Simulation summary

Formula & System & Theory & Remark & Result \\
\hline
an O vacancy holding one H in amorphous SnO2 & Fermi level at the conduction band minimum, against ½O2 and ½H2 & HISS & a learned potential made the glass; not checked against measurements; some of its traps are shallow in r2SCAN, and may ionise in a larger cell; at some sites another trap is over 1 eV lower & root-mean-square deviation of the formation energy from its site average, charge -1 0.96 eV \\
fluorine interstitial (F_i) in a-In-Ga-Zn-O with In:Ga:Zn = 1:1:4 & E$_F$ − E$_{CBM}$ = 0, Δμ = 0 with respect to ½F$_2$ & HISS & a learned potential made the glass; not checked against measurements & root-mean-square deviation of the formation energy from its site average, charge -1 0.28 eV \\
an O vacancy in amorphous In-Sb oxide (In:Sb = 5:1) & Fermi level at the conduction band minimum, against ½O2 & HISS & a learned potential made the glass; not checked against measurements; some of its traps are shallow in r2SCAN, and may ionise in a larger cell; at some sites another trap is over 1 eV lower & root-mean-square deviation of the formation energy from its site average, charge 0 0.49 eV \\
amorphous gallium zinc oxide (Ga:Zn = 5:1 in atomic ratio) with interstitial oxygen & E$_F$ − E$_{CBM}$ = 0, Δμ = 0 with respect to ½O$_2$ & DD-PBE0 & a learned potential made the glass; not checked against measurements, and a related check on crystals missed & root-mean-square deviation of the formation energy from its site average, charge 0 0.25 eV; root-mean-square deviation of the formation energy from its site average, charge -2 0.39 eV \\
an O vacancy in amorphous In-Sn oxide (In:Sn = 1:1) & Fermi level at the conduction band minimum, against ½O2 & DFT-r2SCAN & a learned potential made the glass; not checked against measurements; some of its traps are shallow in r2SCAN, and may ionise in a larger cell & root-mean-square deviation of the formation energy from its site average, charge 0 0.53 eV \\